Calculated properties

Compound & Space group & System & Method & Remark & Result \\
\hline
ZnZrNb2O8 & P2, #3 & - & r2SCAN & - & formation energy from the elements -2.91 eV/atom \\
UCoNi & Imma, #74 & (1 1 0) surface plane & r2SCAN & - & E_vac − E_F 3.41 eV \\
U3Ge & Pm-3m, #221 & (1 1 1) surface plane & r2SCAN & - & E_surf 1.37 J m-2 \\
NbS3 (niobium trisulfide) & P2_1/m, #11 & - & r2SCAN+D4 & - & total magnetic moment per atom 0.00 μB/atom \\
ZnSnSbP & Cc, #9 & - & r2SCAN & - & volume per atom 26.7 A^3/atom \\
K4CaF6 & R-3c, #167 & - & r2SCAN & - & total magnetic moment per atom 0.00 μB/atom \\
Ba3Cd2In3 & Cmcm, #63 & - & r2SCAN+rVV10 & the magnetic order is undecided & total magnetic moment per atom 0.06 μB/atom \\
Hg3Se2S & Imm2 & - & r2SCAN+rVV10 & - & volumetric mass density 7.88 g/cc; ΔE vs. competing phases 33 meV/atom; energy of cohesion 2.00 eV/atom; Fermi-level density of states 0.01 per eV per atom \\
tetragonal thallium indium ditelluride & I4/mcm, #140 & neutral In vacancy, at the In-rich extreme & r2SCAN+rVV10 & - & formation enthalpy 2.77 eV \\
NdMn3V4O12 & Im-3, #204 & (3 1 0) surface plane & r2SCAN & - & E_surf 1.43 J m-2 \\
Cr4Sn3Sb(PO4)8 & Cm, #8 & - & r2SCAN+U & the magnetic order is undecided & total magnetic moment per atom 0.31 μB/atom \\
SrGa4O7 & C2/c, #15 & - & r2SCAN & - & ε_STH − ε_VBM 2.15 eV; stabilisation energy of the self-trapped hole relative to the delocalised hole 0.82 eV \\